Calculated properties

According to BEEF-vdW on rev-vdW-DF2 geometries, an ordered monolayer of the thiol C6H5F9S (R-SH → RS* + H*, R = 1H,1H,2H,2H-perfluorohexyl, H* on a surface anion) on pristine m-HfO2(001) (3.79 molecules per square nanometre, with 1 in the computational cell) (remark: not checked against measurements; the surface may rebuild to a lower form) has a reaction energy per molecule (from the uncoated surface and the gas, negative if favourable) of -1.45 eV.

According to rev-vdW-DF2, an ordered monolayer of the amine C8H19N (R-NH2 → RNH2*, R = octyl) on pristine m-ZrO2(001) (3.73 molecules per square nanometre, with 1 in the computational cell) (remark: not checked against measurements; the surface may rebuild to a lower form) has a reaction energy per molecule (from the uncoated surface and the gas, negative if favourable) of -2.01 eV and a reaction energy per area (from the uncoated surface and the gas, negative if favourable) of -7.5 eV/nm².

According to r²SCAN+rVV10 on rev-vdW-DF2 geometries, an ordered monolayer of the phosphonic acid C6H2F5O3P (R-PO(OH)2 → RPO3H* + ½ H2, R = pentafluorophenyl) on bare Pt(111) (4.28 molecules per nm², 2 per cell) (remark: not checked against measurements) has a reaction energy per molecule (from the uncoated surface and the gas, negative if favourable) of -1.45 eV and a work function of the uncoated surface of 5.84 eV.

According to optB88-vdW on rev-vdW-DF2 geometries, an ordered monolayer of the phosphonic acid C8H19O3P (R-PO(OH)2 → RPO3H* + H*, R = octyl, H* on a surface anion) on clean rutile SnO2(110) (2.33 molecules per square nanometre, with 1 in the computational cell) (remark: not checked against measurements; sensitive to the slab's thickness; protons moved, so the layer isn't quite the equation's product) has a reaction energy per molecule (from the uncoated surface and the gas, negative if favourable) of -4.58 eV.

According to optB88-vdW on rev-vdW-DF2 geometries, an ordered monolayer of the alcohol C12H26O (R-OH → RO* + ½ H2, R = dodecyl) on pristine Rh(111) (4.6 molecules per square nanometre, with 2 in the computational cell) (remark: not checked against measurements) has a reaction energy per molecule (from the uncoated surface and the gas, negative if favourable) of -1.69 eV.

According to r²SCAN+rVV10 on rev-vdW-DF2 geometries, an ordered monolayer of the carboxylic acid C12H24O2 (R-COOH → RCOO* + ½ H2, R = undecyl) on bare Ta(110) (5.21 molecules per nm², 2 per cell) (remark: not checked against measurements; a carboxylate has bent over, and binds through its carbon too) has a reaction energy per molecule (from the uncoated surface and the gas, negative if favourable) of -4.35 eV.

At the optB88-vdW on rev-vdW-DF2 geometries level, an ordered monolayer of the aminosilane C15H33NSi (O-H* + R-SiMe2(NMe2) → O-SiMe2R* + HNMe2, R = undec-10-enyl) on α-Al2O3(0001) hydroxylated to 15.3 bridge-bonded OH per nm² (2.56 molecules per square nanometre, with 2 in the computational cell) (remark: not checked against measurements) shows a reaction energy per molecule (from the uncoated surface and the gas, negative if favourable) of -1.37 eV.

At the r²SCAN+rVV10 on rev-vdW-DF2 geometries level, an ordered monolayer of the phosphonic acid C6H2F5O3P (R-PO(OH)2 → RPO3H* + ½ H2, R = pentafluorophenyl) on bare Ru(0001) (3.17 molecules per nm², 2 per cell) (remark: not checked against measurements) shows a reaction energy per molecule (from the uncoated surface and the gas, negative if favourable) of -2.89 eV and a work function of the uncoated surface of 5.16 eV.